Computed values

InGaZnO<sub>4</sub> (amorphous), In atom (bonded to 6 O; 3.17 Å from the defect) at interstitial H (charge -1; as H on metal; nearest metals Zn at 1.8 Å, In at 2.0 Å, Ga at 2.8 Å, Ga at 3.1 Å and In at 3.2 Å) / r2SCAN (remark: such values missed their lab check, which had only other elements; a learned potential made the glass; usually not the lowest form at this charge) / QCC C_Q for In-115 -260 MHz / asymmetry parameter of the nuclear quadrupole interaction 0.83